Task: estimate the r2SCAN on r2SCAN+rVV10 geometries result for an F atom (bonded to 2 Hf of the surface) of reacted ClF3 (split into ClF2 (on Hf) and F (on Hf)) on amorphous HfO2 with 6.7 F per nm² (coverage 0.84 per nm²) (remark: one small patch, and a learned potential made the glass; the surface is metastable, as it has a lower form; other products may be lower).
Answer: atoms-in-molecules (AIM) charge on F in the ground state -0.75 e, Bader charge on F in the core-hole state, including the charge of the hole -0.01 e and extra electrons in the adsorbate's Bader volumes with the core hole relative to the ground state (overestimate of charge transfer) 0.25

Q: What does HISS give for Be on Ga's site in β-Ga2O3 (space group C2/m) (on the Ga site with 4 O neighbours at a mean 1.84 Å, net spin 2 μB at charge +1 and 1 μB at charge 0) (remark: the same atoms are lower as another defect)?
A: The offset ΔQ of the potential energy curve minima for charge states +1 and 0 is 2.88 amu^½ Å and the max. atomic displacement, +1/0 is 0.24 Å.

Task: estimate the r2SCAN+rVV10 result for the etch step *PtF5 + *F → PtF6(g) (the Pt is an adatom, and takes F from the terrace) on Pt(111) with a terrace F coverage of 3.7 nm⁻² (A = 1.07 nm² per surface cell) (remark: its electronic state is in doubt; the open-shell product is less sure).
Answer: ZPVE correction to the reaction energy to the isolated products 0.00 eV

Task: estimate the detailed balance with unit sticking on rev-vdW-DF2 result for Al(CH3CH(CH2)CH3)2Cp adsorbed on Al-terminated D023-ZrAl3(110) (remark: this method missed its lab check on binding energies; some starts fell apart, so it may be short-lived).
Answer: lg(k$_{des}$/s⁻¹) at T = 200 °C 4.8, lg(k$_{des}$/s⁻¹) at T = 300 °C 7.2 and lg(k$_{des}$/s⁻¹) at T = 400 °C 8.9